Simulation summary

When fcc thallium (sheared by +3% between the [001] and [110] axes) is calculated with GGA-PBEsol, the N(E) within ~0.2 eV of E_F is 0.526 states/eV per atom, the ⟨v_F⟩ is 11.77 10⁵ m/s, the E(ε) − E(0) is 0.960 meV atom⁻¹ and the stress in shear is 0.190 GPa.

We ran r²SCAN on hexagonal ε-niobium nitride (relaxed from P63/mmc polymorph 1) and found that its N(E) within ~0.2 eV of E_F is 0.668 states/eV per atom.

When NiAs-type titanium monosulfide (+1.6% strain along [0001], no Poisson relaxation) is calculated with DFT-LDA, the N(E) within ~0.2 eV of E_F is 0.537 states/eV per atom.

When ordered Zr0.25Hf0.75Si0.5Ge0.5 (Pmm2, orthorhombic) (pressure: 12 GPa) is calculated with GGA-PBE, the N(E) within ~0.2 eV of E_F is 0.408 states/eV per atom.

When CrTaS4 (P-6m2) (at 2 GPa) is calculated with DFT-LDA, the N(E) within ~0.2 eV of E_F is 0.437 states/eV per atom.

When AgNiAl2 (R3m, rhombohedral) is calculated with PBE+D2, the N(E) within ~0.2 eV of E_F is 0.497 states/eV per atom and the ⟨v_F⟩ is 5.263 10⁵ m/s.

When LiNiP (P4/nmm, tetragonal) (lattice parameters set to LiBeP values) is calculated with GGA-PBEsol, the N(E) within ~0.2 eV of E_F is 0.706 states/eV per atom.

We ran WC on Au7Cu3 (C2) (-1.5% biaxial strain in the (100) plane) (remark: doubtful: the k-mesh, or the interpolation on it, may be too coarse) and found that its N(E) within ~0.2 eV of E_F is 0.304 states/eV per atom.